Calculated properties

An ordered alloy with As substituting for 1 of 8 P atoms in indium monophosphide in No. 216 (neutral In8P7As cell of symmetry F-43m, in shear on (111) along [11-2], other stresses relaxed) was studied in HSE06 on r2SCAN geometries (remark: not checked against measurements; a rough estimate, from a coarse k-mesh; earlier instabilities weren't tested), where its theoretical shear strength estimated at the r2SCAN peak-stress strain equals 5.29 GPa.